Simulation summary

1. Sb₄Se₃Te₃ [Cm, No. 8], freestanding sheet, number of layers: 2: PBE+D3(BJ) (remark: doubtful) ionization energy 5.2 eV
2. In₃NP₂ [P3m1, No. 156], (112̄0)-oriented surface, 7.9 Å thick layer: DFT (LDA) ionization energy 5.4 eV